{"formula": "Hg", "sg": "P6/mmm", "case": "+1.6% uniaxial strain along [0001], other dimensions held", "xc": "GGA-PBE", "remark": "doubtful", "density of electronic states g(E) within roughly 0.2 eV on either side of the Fermi level [states/eV per atom]": 0.147}
{"formula": "cubic YTiO3", "sg": "Pm-3m, cubic", "xc": "GGA-PBEsol", "density of electronic states g(E) within roughly 0.2 eV on either side of the Fermi level [states/eV per atom]": 0.366}
{"formula": "rhombohedral PbSi3CGe3", "sg": "R3m, rhombohedral", "case": "at a pressure of 1.5 GPa", "xc": "GFN1-xTB (tight binding)", "density of electronic states g(E) within roughly 0.2 eV on either side of the Fermi level [states/eV per atom]": 0.220}
{"formula": "hexagonal MoVTe4", "sg": "P-6m2, hexagonal", "xc": "GGA-PBE", "density of electronic states g(E) within roughly 0.2 eV on either side of the Fermi level [states/eV per atom]": 0.258, "spin polarization near the Fermi level [%]": -26.09, "maximum local spin moment [Bohr magnetons]": 0.844}
{"formula": "Ta6C2N", "sg": "P312", "case": "+0.75% biaxial strain in the (0001) plane", "xc": "r²SCAN", "density of electronic states g(E) within roughly 0.2 eV on either side of the Fermi level [states/eV per atom]": 0.309}
{"formula": "orthorhombic Zr2NTe", "sg": "Pmm2, orthorhombic", "xc": "DFT-LDA", "density of electronic states g(E) within roughly 0.2 eV on either side of the Fermi level [states/eV per atom]": 0.569}
{"formula": "SnGeSi", "sg": "P3m1", "case": "-2.4% uniaxial strain along [0001]", "xc": "GGA-PBE", "density of electronic states g(E) within roughly 0.2 eV on either side of the Fermi level [states/eV per atom]": 0.047, "energy relative to the unstrained structure [meV atom⁻¹]": 5.655, "uniaxial stress σ (positive in tension) [GPa]": -2.760}
{"formula": "L12 Ag3In", "xc": "WC", "density of electronic states g(E) within roughly 0.2 eV on either side of the Fermi level [states/eV per atom]": 0.309, "average vF [10⁵ m/s]": 12.10}
{"formula": "hexagonal TaSnS4", "sg": "P-6m2, hexagonal", "xc": "r²SCAN+rVV10", "density of electronic states g(E) within roughly 0.2 eV on either side of the Fermi level [states/eV per atom]": 0.425}
{"formula": "monoclinic WMoC2O2", "sg": "Cm, monoclinic", "case": "uniaxially strained by +2% along [010], zero transverse strain", "xc": "PBE+D3(BJ)", "density of electronic states g(E) within roughly 0.2 eV on either side of the Fermi level [states/eV per atom]": 0.331, "energy relative to the unstrained structure [meV atom⁻¹]": 5.662, "uniaxial stress σ (positive in tension) [GPa]": 8.568}
{"formula": "hexagonal AgIn3", "sg": "P-6m2, hexagonal", "xc": "GGA-PBEsol", "density of electronic states g(E) within roughly 0.2 eV on either side of the Fermi level [states/eV per atom]": 0.432, "average vF [10⁵ m/s]": 9.866}
{"formula": "tetragonal LaRh2B2C", "sg": "I4/mmm, tetragonal", "case": "keeping the LaNi2B2C lattice", "xc": "r²SCAN", "density of electronic states g(E) within roughly 0.2 eV on either side of the Fermi level [states/eV per atom]": 0.313}
{"formula": "MnFeGe", "sg": "P63/mmc", "xc": "r²SCAN", "density of electronic states g(E) within roughly 0.2 eV on either side of the Fermi level [states/eV per atom]": 1.153, "spin polarization near the Fermi level [%]": -53.77, "maximum local spin moment [Bohr magnetons]": 2.923}
{"formula": "tetragonal Li2PbNP", "sg": "P4/mmm, tetragonal", "case": "keeping the Li2PbNAs lattice", "xc": "RPBE", "density of electronic states g(E) within roughly 0.2 eV on either side of the Fermi level [states/eV per atom]": 0.668, "modulus of rigidity (Hill average) [GPa]": 25.80, "VRH Young's modulus [GPa]": 64.70, "elastic stiffness coefficient c11 [GPa]": 87.88, "elastic stiffness coefficient c12 [GPa]": 20.81, "elastic stiffness coefficient c13 [GPa]": 19.92}
{"formula": "cubic TaMo3C4", "sg": "Pm-3m, cubic", "xc": "GGA-PBEsol", "remark": "doubtful", "density of electronic states g(E) within roughly 0.2 eV on either side of the Fermi level [states/eV per atom]": 0.557, "elastic stiffness coefficient c11 [GPa]": 739.3}
{"formula": "NbN", "sg": "P63mc", "xc": "r²SCAN+rVV10", "density of electronic states g(E) within roughly 0.2 eV on either side of the Fermi level [states/eV per atom]": 0.260, "average vF [10⁵ m/s]": 3.472}